According to DFT-PBEsol, Mn (space group Im-3m, No. 229) (remark: not the ground state) has a net spin moment of 0.6 μB/atom.